{"compound": "cubic KAlHfTiO6", "space_group": "F-43m", "method": "MACE-MPA-0 (machine-learned potential)", "lowest zone-center optical phonon frequency (negative if imaginary) [cm^-1]": -288.5}
{"compound": "rhombohedral ordered Ba0.5Ca1.5Au3Cu", "space_group": "R3m", "method": "MACE-MPA-0 (machine-learned potential)", "lowest zone-center optical phonon frequency (negative if imaginary) [cm^-1]": 19.63}
{"compound": "rhombohedral ErAlB2O6", "space_group": "R-3", "method": "SevenNet-0 (machine-learned potential)", "lowest zone-center optical phonon frequency (negative if imaginary) [cm^-1]": 135.1}
{"compound": "monoclinic ordered Zr0.5Ti0.5WC2", "space_group": "C2/m", "method": "PET-OMAD-S (machine-learned potential)", "lowest zone-center optical phonon frequency (negative if imaginary) [cm^-1]": 121.9}
{"compound": "Cu2Cr3NbS8", "space_group": "R-3m", "method": "SevenNet-0 (machine-learned potential)", "lowest zone-center optical phonon frequency (negative if imaginary) [cm^-1]": -66.78}
{"compound": "tetragonal Ti-Ni-Pt compound TiNi2Pt", "space_group": "P4/mmm", "method": "PET-OMat-S (machine-learned potential)", "lowest zone-center optical phonon frequency (negative if imaginary) [cm^-1]": 149.9}
{"compound": "hexagonal Ca-Rh-Sn compound CaRh3Sn2", "space_group": "P6/mmm", "method": "PET-MAD-S 1.6 (machine-learned potential)", "lowest zone-center optical phonon frequency (negative if imaginary) [cm^-1]": -53.27}
{"compound": "PdHg2Zn2", "space_group": "R-3m", "method": "PET-OMat-S (machine-learned potential)", "lowest zone-center optical phonon frequency (negative if imaginary) [cm^-1]": 57.72}
{"compound": "C4H5N3Se", "space_group": "P-1", "system": "at 3 GPa", "method": "rVV10", "lowest zone-center optical phonon frequency (negative if imaginary) [cm^-1]": 50.00}
{"compound": "tetragonal Rh-Co compound Rh2Co3", "space_group": "I4/mmm", "method": "MACE-MPA-0 (machine-learned potential)", "lowest zone-center optical phonon frequency (negative if imaginary) [cm^-1]": 121.7}
{"compound": "orthorhombic Nb-Mo-Ni compound Nb6Mo5Ni", "space_group": "Immm", "method": "PBEsol", "lowest zone-center optical phonon frequency (negative if imaginary) [cm^-1]": 128.8}
{"compound": "tetragonal Ti-W-Ir compound Ti5W4Ir", "space_group": "P4/mmm", "method": "PET-OMAD-S (machine-learned potential)", "lowest zone-center optical phonon frequency (negative if imaginary) [cm^-1]": 42.52}
{"compound": "tetragonal La-Co-In compound La2CoIn8", "space_group": "P4/mmm", "method": "PET-OMat-S (machine-learned potential)", "lowest zone-center optical phonon frequency (negative if imaginary) [cm^-1]": 43.68}
{"compound": "triclinic C16H10O4S10", "space_group": "P-1", "method": "r2SCAN+D3(BJ)", "lowest zone-center optical phonon frequency (negative if imaginary) [cm^-1]": 28.65}
{"compound": "LaZnP", "space_group": "P63/mmc", "method": "PET-OMAD-S (machine-learned potential)", "lowest zone-center optical phonon frequency (negative if imaginary) [cm^-1]": 91.20}
{"compound": "monoclinic Pd-Pb compound Pd3Pb4", "space_group": "C2/m", "method": "SevenNet-0 (machine-learned potential)", "lowest zone-center optical phonon frequency (negative if imaginary) [cm^-1]": 40.09}